Computed values

Q: What does revPBE0 give for orthorhombic lithium uranate in Cmmm (remark: doubtful: it relaxed to a cell whose proportions differ from the given one's by over 8%)?
A: The calculated band gap is 4.85 eV.

Task: estimate the AM05 result for tetragonal Rb2CrCl2Br2 in I4/mmm (spins ferromagnetic) (remark: doubtful: it includes the strain energy of another functional's geometry).
Answer: formation energy per atom -1.40 eV per atom

Task: estimate the GGA-PBEsol result for Mn2Cr3GaS8 in R-3m (remark: not the ground state).
Answer: transverse sound velocity vt of the polycrystalline aggregate 2.896 km s⁻¹ and Debye temperature ΘD from the average sound velocity 370.2 K

Task: estimate the MACE-MPA-0 (machine-learned potential) result for Pb5SnZnSe7 in R3m.
Answer: V/N 28.4 Å³/atom

Task: estimate the GGA-PBEsol result for tetragonal MgPb4SSe4 in I4/m (-1% biaxial strain in the (001) plane).
Answer: V/N 25.9 Å³/atom

Task: estimate the HSE result for monoclinic Sc3Ag3Te2Se4 in C2/m (+2.25% shear strain between [001] and [010]).
Answer: calculated Eg (direct) 1.804 eV, E_strained − E_unstrained 0.403 meV atom⁻¹ and shear stress 0.244 GPa

Q: What does WC give for LuHfTi2N4 in P2/m?
A: The calculated band gap is 0.00 eV.

Q: What does r²SCAN+D3(BJ) give for monoclinic C4H9Sb7 in P21/m?
A: The formation energy per atom is 0.27 eV per atom.